CoNiB2 (Amm2) (+3% biaxial strain in the (001) plane, other dimensions held) was studied in PBEsol (remark: doubtful), where its mean biaxial stress (tension positive) equals 17.11 GPa.
Within r2SCAN, Ge2SiN4 (I-42d) (-2.25% biaxial strain in the (100) plane, other dimensions held) is found to have a mean biaxial stress (tension positive) of -12.10 GPa.
Within CHGNet 0.3.0+D3(BJ) (machine-learned potential), ordered InSe₀.₅S₀.₅ (Pm) (+1.2% biaxial strain in the (001) plane) is found to have a mean biaxial stress (tension positive) of 0.499 GPa.
Sr2HfTiO6 (Fm-3m) (+2% biaxial strain in the (001) plane, other dimensions held) was studied in PBEsol, where its mean biaxial stress (tension positive) equals 7.878 GPa.
Within PBEsol, ordered In₁.₅Ga₁.₅N₂Sb (Cm) (-1.5% biaxial strain in the (100) plane) is found to have a mean biaxial stress (tension positive) of -2.174 GPa.
Within rev-vdW-DF2, ordered W₀.₂₅Mo₀.₇₅Te₂ (Imm2) (-3.6% biaxial strain in the (001) plane) is found to have a mean biaxial stress (tension positive) of -4.390 GPa.
Within revPBE, half-Heusler TiCoSb (F4̄3m) (-3% biaxial strain in the (111) plane) (remark: doubtful) is found to have a mean biaxial stress (tension positive) of -7.788 GPa.
Within PBE, AuCuSn₈ (C222) (-1% biaxial strain in the (001) plane) (remark: doubtful) is found to have a mean biaxial stress (tension positive) of -1.067 GPa.
ordered Sn₀.₁₂₅Si₀.₃₇₅Ge₀.₅ (Pmm2) (-4.5% biaxial strain in the (001) plane, other dimensions held) was studied in r2SCAN, where its mean biaxial stress (tension positive) equals -9.933 GPa.
Ag₃CuIn₈ (C222) (-4.5% biaxial strain in the (001) plane) was studied in r2SCAN, where its mean biaxial stress (tension positive) equals -7.662 GPa.
ordered MgS₀.₅Se₀.₅ (P4̄m2) (+2% biaxial strain in the (001) plane) was studied in PBE, where its mean biaxial stress (tension positive) equals 0.818 GPa.
Within Tersoff (force field), R8 Ge (R-3) (-2.25% biaxial strain in the (11-20) plane) (remark: doubtful) is found to have a mean biaxial stress (tension positive) of -0.960 GPa.
In2NAs (Pmn21) (+1.2% biaxial strain in the (001) plane) was studied in PBE, where its mean biaxial stress (tension positive) equals 1.378 GPa.
BaSr₂Nb₃O₉ (P4/mmm) (-2.25% biaxial strain in the (001) plane) was studied in PBEsol, where its mean biaxial stress (tension positive) equals -10.12 GPa.
Within PBE, BaSrCa2Ti4O12 (I4/mmm) (+3% biaxial strain in the (001) plane, other dimensions held) is found to have a mean biaxial stress (tension positive) of 10.27 GPa.
Within r2SCAN, LaBi₃O₈ (Cm) (+4.5% biaxial strain in the (100) plane) is found to have a mean biaxial stress (tension positive) of 7.048 GPa.